Computed values

the vapor-phase elimination of atomic Br from PClBr$_2$ to give PClBr was studied in ωB97M-V//ωB97X-D3(BJ) (remark: not checked against measurements), where its D_0 equals 2.56 eV.

Within B2GP-PLYP-D3(BJ)//ωB97X-D3(BJ), the reaction CaO(g) → Ca(g) + O(g) (remark: not checked against measurements) is found to have a D_0 of 3.85 eV.

Within PBE0-D3(BJ)//ωB97X-D3(BJ), the gas-phase dissociation AlMe2Ph → AlMe2 + Ph (remark: not checked against measurements) is found to have a D_0 of 3.84 eV.

the gas-phase dissociation CF3CO → CF3 + CO (parent molecule: trifluoroacetyl radical) was studied in CCSD(T)//ωB97X-D3(BJ) (remark: not checked against measurements), where its D_0 equals 0.21 eV.

the gas-phase dissociation TaCl5(py) → TaCl4(py) + Cl (py: pyridine) was studied in r2SCAN-D4//ωB97X-D3(BJ) (remark: not checked against measurements), where its D_0 equals 3.91 eV.

the gas-phase dissociation NbF2 → NbF + F was studied in B2GP-PLYP-D3(BJ)//ωB97X-D3(BJ) (remark: not checked against measurements), where its D_0 equals 6.70 eV.

Within r2SCAN-D4//ωB97X-D3(BJ), the gas-phase dissociation n-C3F7I → n-C3F7 + I (parent molecule: heptafluoro-1-iodopropane) (remark: not checked against measurements) is found to have a D_0 of 2.08 eV.

the gas-phase dissociation ScCl2(SMe) → ScCl(SMe) + Cl was studied in B2GP-PLYP-D3(BJ)//ωB97X-D3(BJ) (remark: not checked against measurements; an electronic state is unsure), where its D_0 equals 5.50 eV.

Within r2SCAN-D4//ωB97X-D3(BJ), the gas-phase dissociation ZnEt(OSiH3) → Zn(OSiH3) + C2H5 (remark: not checked against measurements) is found to have a D_0 of 2.80 eV.

gas-phase FeF(CO)$_3$ fragmentation yielding FeF(CO)$_2$ and CO was studied in r2SCAN-D4//ωB97X-D3(BJ) (remark: not checked against measurements; a ground state's spin is unsure), where its D_0 equals 1.11 eV.

Within B2GP-PLYP-D3(BJ)//ωB97X-D3(BJ), the gas-phase dissociation ZnMe(NEt2) → Zn(NEt2) + CH3 (remark: not checked against measurements) is found to have a D_0 of 3.21 eV.

the gas-phase dissociation IMe → C5H7N2 (SMILES [CH2]n1[c-][n+](C)cc1) + H (parent molecule: 1,3-dimethylimidazol-2-ylidene) was studied in CCSD(T)//ωB97X-D3(BJ) (remark: not checked against measurements), where its D_0 equals 4.06 eV.